Computed values

* ordered InAs0.4Sb0.6 in Imm2, #44, (010) surface, 11.2 Å thin film: rMS-RPBEl ionization energy 4.61 eV
* GaHg2CuTe4 in I-4, #82: HSE12 theoretical largest energy gap near the Fermi level 0.898 eV, theoretical gap between the highest occupied and lowest unoccupied levels 0.898 eV
* CuAg9 in C2/m, #12, (100) surface, 9.9 Å thin film: PBEsol workfunction 4.36 eV
* In2SrN2 in P63/mmc, #194: r2SCAN+D3(BJ)+SOC ΔHf -0.52 eV per atom
* AgCuAl4 in P3m1, (11-20) surface, 8.5 Å film: HISS workfunction 3.99 eV
* Ag3PTe4 in Pmn21, (110) surface, 11.3 Å film: GAM (remark: doubtful: it includes the strain energy of another functional's geometry) surface energy σ 0.08 J m-2
* Y2RhPt5 in Pbam, neutral Pt-on-Y antisite, 32-atom cell: PBEsol DOS near EF (about ±0.4 eV) 0.823 states/eV per atom
* ordered Hg0.5Zn0.5S0.5Se0.5 in P2221, #17, (110) surface, 12.2 Å thin film: HLE17 theoretical energy band gap 1.71 eV
* Cu2HgI4 (copper(I) tetraiodomercurate(II)) in P-42m, #111, indium substitutional on mercury (In(Hg)), site fraction 1/4: PET-OMat-S (machine-learned potential) energy of substitution -0.13 eV
* GaAu2Sb in I-42d, #122, (110) surface, 9.6 Å thin film: PBEsol (remark: doubtful: the cell's symmetry or starting geometry may have kept it from a lower structure) surface energy σ 0.53 J m-2
* TaFeMg2O6 in R3, #146, manganese substitutional on iron (Mn(Fe)), site fraction 1/4: r²SCAN (remark: not the ground state) net μ_spin per cell 19 μ_B, maximum atom-resolved spin moment 3.994 μ_B
* beta-lead dioxide, (110) surface, 7.1 Å thin film: HSEsol theoretical Eg^dir 1.319 eV
* AuV2S4 in Imm2, #44, (100) surface, 7.8 Å thin film: r²SCAN workfunction 4.91 eV
* VCrCsCl6 in P312, #149, (11-20) surface, 12.4 Å thin film: HSE06 CBM depth below vacuum 4.43 eV
* MnFeSi2 in P4/mmm, neutral Fe vacancy, 32-atom cell, from the pure elements: PBEsol formation energy E_f 2.04 eV
* RaO (radium oxide) in Fm-3m, #225, lanthanum substitutional on radium (La(Ra)), site fraction 1/16: mBJ (remark: doubtful: the moment doesn't fit the electron count, so bands are partly filled on this k-mesh) net μ_spin per cell 0.778 μ_B, maximum atom-resolved spin moment 0.021 μ_B